Computed values

When PdCu$_3$Sr$_4$ (Pm) is calculated with DFT-LDA (remark: doubtful: it includes the strain energy of another functional's geometry), the formation energy from the elements is -0.17 eV/atom.
When the (100) surface of YZnSbO (P4/nmm) (6.1 Å film) is calculated with r2SCAN meta-GGA, the E$_{surf}$ is 0.87 J/m^2.
When an iron substitutional (FeSi) in Si (site fraction 1/32) is calculated with HSE06 hybrid DFT, the theoretical largest eigenvalue gap in the neighborhood of the Fermi level is 1.177 eV and the theoretical HOMO-LUMO gap is 1.177 eV. In experiments on undoped Si (diamond structure, Fd-3m), the band gap is 1.1 eV (0 K).
When the (001) face of MoTi$_2$Ge$_6$ (C222) (13.4-Å-thick slab) is calculated with HSE06 hybrid DFT, the theoretical bandgap energy is 0.00 eV.
When a neutral chromium vacancy (VCr) in CrMnYSi$_2$ (I$\bar{4}$m2) (periodic cell with 25 atoms) is calculated with r2SCAN meta-GGA, the avg. 1NN radial relaxation around the defect (+ outward, − inward) is -0.103 Å and the maximum change in position of a host atom is 0.103 Å.
When a selenium substitutional on tin (SeSn) in antiperovskite SnSr$_3$O (Pm$\bar{3}$m) (site fraction 1/8) is calculated with r2SCAN meta-GGA, the a is 5.132 Å, the ⟨d$_{NN}$⟩ (dopant site, 12-fold coordination) is 3.689 Å and the ΔV/V (per-atom volumes) is -0.915 %.
We ran GGA-PBEsol on a neutral nitrogen antisite on the carbon site (NC) (site 2 of 2) in Hf$_5$C$_4$N (C2/m) (30-atom cell, μ$_i$ = μ$_i$(pure element)) and found that its defect formation energy is -1.94 eV.
When the (110) face of PdRuP (F$\bar{4}$3m) (7.8-Å-thick slab) is calculated with r2SCAN meta-GGA, the DOS within ~0.2 eV of E$_F$ is 0.541 states/eV per atom.
When ZrSnPtSeS5 (Cm) is calculated with MS1, the CBM effective mass is 0.96 m_e.
When the (100) surface of SrAgAl2Si (Imm2) (8.4 Å film) is calculated with GGA-PBEsol, the DOS within ~0.2 eV of E$_F$ is 0.430 states/eV per atom.
We ran r2SCAN meta-GGA on NiPd$_2$CoFe$_4$ (I4/mmm) and found that its magnetization M is 1.84 Bohr magnetons per atom.
We ran v2-sregTM on the (11$\bar{2}$0) face of NiAs-type TiSe (10.1-Å-thick slab) and found that its DOS within ~0.2 eV of E$_F$ is 0.767 states/eV per atom.
When a neutral tellurium vacancy (VTe) (site 2 of 2) in Y$_6$Sb$_2$AsTe$_3$ (P$\bar{1}$) (periodic cell with 36 atoms) is calculated with mBEEF, the DOS within ~0.4 eV of E$_F$ is 0.383 states/eV per atom.
When a (101)-cut slab of AlCu$_4$Sc$_5$ (t$_{film}$ ≈ 13 Å, surface ∥ parent {510}_cubic, outermost Cu → Au) is calculated with GAM, the magnetization M is 0.03 Bohr magnetons per atom.
We ran GGA-PBEsol on the (100) face of PtCo$_2$Rh (I$\bar{4}$m2) (3.7-Å-thick slab) and found that its work function φ is 5.07 eV.
When a neutral palladium vacancy (VPd) (8-fold site) in Pd$_7$MgTe$_2$ (I4/mmm) (30-atom cell, μ$_i$ = μ$_i$(pure element)) is calculated with TM (remark: doubtful: it includes the strain energy of another functional's geometry), the defect formation energy is 0.62 eV.